Simulation summary

Formula & Space group & Case & Theory & E_vac − EF [eV] \\
\hline
monoclinic SrY2Ni4Ga2(001) & C2/m & 7.8 Å film & HSE06 hybrid DFT & 2.98 \\
Zr3Ti2Zn & - & (110) thin film, about 9 Å thick, with Mn for the outermost Ti & vdW-DF3-opt1 & 3.68 \\
monoclinic TiNbAl6(010) & C2/m & 5.7 Å film & r2SCAN meta-GGA & 4.42 \\
orthorhombic TaW5Mo6(001) & Immm & 13.4 Å film & r²SCAN+SOC & 4.69 \\
Pt2Ag & - & (11-20) thin film, about 12 Å thick ({110} on the underlying cubic axes), with Au for the outermost Ag & HSE06 hybrid DFT & 5.21 \\
trigonal LaScNi2Si2(11-20) & P-3m1 & 4.1 Å film & EV93 & 2.96 \\
orthorhombic Sc3GaO(110) & Cmcm & 9.5 Å film & r2SCAN meta-GGA & 3.10 \\
trigonal NbMo2(10-10) & P-3m1 & 15.5 Å film & mBEEF & 3.87 \\
orthorhombic Ca2AlSi(010) & Amm2 & 15.5 Å film & r²SCAN+D3(BJ)-ATM & 3.40 \\
orthorhombic Pd2SnP(100) & Pnma & 13.8 Å film & DFT (PBEsol) & 4.37 \\
rhombohedral Mg2YPd4Al(11-20) & R-3m & 9.0 Å film & HISS & 3.87 \\
orthorhombic Cu2BSe3(100) & Cmc21 & 11.0 Å film & BEEF-vdW & 5.52 \\
orthorhombic Pt3Ag7(110) & Pmm2 & 9.2 Å film & vdW-DF-cx & 4.88 \\
Ni4CuAl3 & P4/mmm & (110) surface, 8.1 Å film & HSE06 hybrid DFT & 4.69 \\
hexagonal LuAuIn(10-10) & P-62m & 20.0 Å film & HSE06 hybrid DFT & 3.81 \\
trigonal RhGe4(10-10) & P3121 & 3.6 Å film & DFT (PBEsol) & 4.64 \\